Computed values

formula  case  functional  remark  hole conductivity effective mass [mₑ]  bare plasma energy [eV]
V-doped 2H-MoS<sub>2</sub> (P63/mmc) with 2% of Mo sites substituted (3.7×10²⁰ cm⁻³)  layered bulk, neutral dopants in a periodic supercell, undoped r2SCAN+rVV10 lattice parameters, without SOC  r2SCAN on r2SCAN+rVV10 geometries  the same calculation in HSE06 missed its lab check  0.806  0.795
4.5×10²⁰ cm⁻³ B-doped SiC (polytype 3C, F-43m, Si-site dopant fraction 0.926%)  periodic charge-neutral doping, pristine r2SCAN lattice constants, SOC not included  LAK on r2SCAN geometries  the same calculation in HSE06 missed its lab check  0.712  0.931
GaN (P63mc) with Cd on 2.08% of the Ga sites (9.2×10²⁰ cm⁻³)  periodic array of neutral dopants, at the undoped r2SCAN lattice, no spin-orbit coupling  LAK on r2SCAN geometries  the same calculation in HSE06 missed its lab check; the mass is rough, as the band is strongly mixed  2.08  0.779
4H polytype of SiC (P6₃mc) with boron substituted for 6.25% of its silicon atoms (3.0×10²¹ dopants per cm³)  charge-neutral periodic doping, hexagonal site bonded to 4 carbon atoms, cell fixed to the undoped r2SCAN lattice, dopant site symmetry 3m, no spin-orbit interaction  TASK on r2SCAN geometries  the same calculation in HSE06 missed its lab check; another form is close in energy, and other methods may prefer it  1.09  1.95
SiGe (F-43m) with Tl on 3.12% of the Ge sites (7.3×10²⁰ cm⁻³)  ordered alloy, periodic array of neutral dopants, at the undoped r2SCAN lattice, no spin-orbit coupling  LAK on r2SCAN geometries  the same calculation in HSE06 missed its lab check  0.343  1.72
indium-doped Si<sub>3</sub>Ge (P-4m2) containing 7.5×10²⁰ cm⁻³ of substitutional In_Ge (6.25% of that sublattice)  ordered alloy, periodic dopants in charge state q = 0, undoped lattice parameters from r2SCAN, w/o SOC  DFT (r2SCAN)  the same calculation in HSE06 missed its lab check  0.353  1.72
heavily doped SiGe (F-43m) with 0.926% substitution of Si by In ([In] = 2.2×10²⁰ cm⁻³)  ordered alloy, periodic dopants in charge state q = 0, undoped lattice parameters from r2SCAN, w/o SOC  TASK on r2SCAN geometries  the same calculation in HSE06 missed its lab check  0.277  1.04
heavily doped SiGe (F-43m) with 3.12% substitution of Ge by B ([B] = 7.3×10²⁰ cm⁻³)  ordered alloy, periodic dopants in charge state q = 0, undoped lattice parameters from r2SCAN, w/o SOC  DFT (r2SCAN)  the same calculation in HSE06 missed its lab check  0.321  1.77
2H-MoTe2 (P63/mmc) with Ta on 12.5% of the Mo sites (1.6×10²¹ cm⁻³)  bulk layered crystal, periodic array of neutral dopants, at the undoped r2SCAN+rVV10 lattice, no spin-orbit coupling  LAK on r2SCAN+rVV10 geometries  the same calculation in HSE06 missed its lab check; the band is ill-defined at some k-points; the sampled k-points may miss some valleys  1.48  1.23
2H-MoSe2 (P63/mmc) with Ta on 4.17% of the Mo sites (6.7×10²⁰ cm⁻³)  bulk layered crystal, periodic array of neutral dopants, at the undoped r2SCAN+rVV10 lattice, no spin-orbit coupling  TASK on r2SCAN+rVV10 geometries  the same calculation in HSE06 missed its lab check; the sampled k-points may miss some valleys  1.04  0.946
gallium-doped Si<sub>3</sub>Ge (P-4m2) containing 7.5×10²⁰ cm⁻³ of substitutional Ga_Ge (6.25% of that sublattice)  ordered alloy, periodic dopants in charge state q = 0, undoped lattice parameters from r2SCAN, w/o SOC  LAK on r2SCAN geometries  the same calculation in HSE06 missed its lab check  0.361  1.70
P-doped 2H-WSe<sub>2</sub> (P63/mmc) with 1.56% of Se sites substituted (5.0×10²⁰ cm⁻³)  layered bulk, neutral dopants in a periodic supercell, undoped r2SCAN+rVV10 lattice parameters, without SOC  r2SCAN on r2SCAN+rVV10 geometries  the same calculation in HSE06 missed its lab check; the sampled k-points may miss some valleys  0.982  0.841